| Compound | Symmetry | Functional | Lightness (L*) | a* value | CIELAB b* (+ yellow, − blue) | Metric chroma C*_ab |
|---|---|---|---|---|---|---|
| orthorhombic BaNi2P4 | Immm | r²SCAN | 70 | 1 | 2 | 2 |
| orthorhombic Ti3RhSi3 | Cmcm | r²SCAN | 76 | 2 | 4 | 5 |
| orthorhombic CaFe4As3 | Pnma | r²SCAN | 73 | 0.00 | 7 | 7 |
| VNiAl2 | P4/mmm | r²SCAN | 81 | -4 | 6 | 7 |
| trigonal TiNb3Ga2N2 | P3m1 | r²SCAN | 79 | 1 | -4 | 4 |
| orthorhombic Ba2CuAsP | Pmmn | r2SCAN+rVV10 | 64 | -6 | 2 | 6 |
| orthorhombic Rh2GeAs | Pmn21 | r²SCAN | 77 | -1 | 3 | 3 |
| Y2Pt3Si5 | Ibam | r²SCAN | 74 | 2 | 0.00 | 2 |